## IrPdNi4Ge4Si2 [I4mm], +0.8% biaxial strain in the (100) plane
r²SCAN results
V/N: 13.9 Å3/atom

## KTlGe2H6 [Pm]
r²SCAN results
remark: doubtful
effective mass of electrons: 0.42 m_e

## ZnWO4 [P2/c], +2% biaxial strain in the (010) plane
r²SCAN results
ΔE vs. the undeformed cell: 7.068 meV per atom
⟨σ∥⟩ (tension positive): 5.129 GPa

## RuTa3 [P2_1/m]
r²SCAN results
mean Ta-site bond distance (CN = 12): 2.940 Å

## HfTiNi2Si2 [R3m], (0001)-plane biaxial strain: -1.5%, cell clamped out of plane
DD-r²SCANH results
calculated VBM–CBM gap: 1.01 eV

## LaInCaTe3 [Cmcm]
PET-OMat-S (machine-learned potential) results
E_f: -1.08 eV per atom

## NbW3Co8 [P-4m2]
r²SCAN results
V/N: 12.5 Å3/atom

## Ti3MoAl2 [P-3m1]
HSE06 results
remark: doubtful: it includes the strain energy of another functional's geometry
E_f: -0.44 eV per atom

## Ba2PdS [R-3m], on the lattice of Ba2PdSe
PBEsol results
calculated direct band gap: 0.826 eV

## Co5PdFe2 [R3m]
SevenNet-l3i5 (machine-learned potential) results
Hill-averaged shear modulus GH: 64.01 GPa
VRH Young's modulus: 168.1 GPa
C11: 260.9 GPa
C12: 75.94 GPa
C13: 95.96 GPa
C33: 298.2 GPa

## Zn2Pb3SnS6 [P3m1], at the lattice parameters of Cd2Pb3SnS6
HSE06 results
calculated direct band gap: 0.826 eV

## Mo3Re5 [P4/mmm], at the lattice parameters of Mo3Cr5
r²SCAN results
density of states N(E) averaged over approximately EF ± 0.2 eV: 0.715 states/eV per atom

## Sr8Sn3GeP8 [P1]
PBEsol results
remark: doubtful
mh* (harmonic average over directions): 0.824 m_e

## BaAl2Ga2O7 [P6_3/m], P = 6 GPa
HSE06 results
V/N: 11.8 Å3/atom

## V2Ti3Si4 [P2_1/c], under biaxial strain of +0.75% in the (001) plane
r²SCAN results
density of states N(E) averaged over approximately EF ± 0.4 eV: 0.487 states/eV per atom
ΔE vs. the undeformed cell: 1.760 meV per atom
⟨σ∥⟩ (tension positive): 2.696 GPa

## Pd2Cu13 [P-1], under biaxial strain of -1.5% in the (001) plane
r²SCAN results
longest Cu–neighbour distance in the first coordination sphere: 2.657 Å
perpendicular strain ε⊥ along the (001) normal: 2.002 %

## Lu2TiNbO7 [Cmcm]
EV93 results
remark: doubtful
mh* (harmonic average over directions): 3.774 m_e

## Rh4Co2In2BC [I4/mmm]
r²SCAN results
magnetic moment per atom: 0.25 μ_B/atom

## Sc6Co2Ru3 [Immm]
SevenNet-l3i5 (machine-learned potential) results
bulk modulus: 99 GPa

## Fe3GaC2 [P63/mmc]
PBEsol results
V/N: 9.6 Å3/atom

## FeIn [P6/mmm], spins up-up-down
r²SCAN results
density of states N(E) averaged over approximately EF ± 0.2 eV: 0.604 states/eV per atom
spin polarization ratio near the Fermi energy: 18.54 %
largest local spin magnetic moment μ_spin: 2.727 μ_B

## Mg2Fe3Ge [R-3m]
PET-OMat-S (machine-learned potential) results
E_f: -0.06 eV per atom

## Co3Ni2 [P-3m1]
PET-OMat-S (machine-learned potential) results
E_f: 0.00 eV per atom

## Zr2Si (dizirconium silicide) [P-62m]
LDA results
density of states N(E) averaged over approximately EF ± 0.2 eV: 0.804 states/eV per atom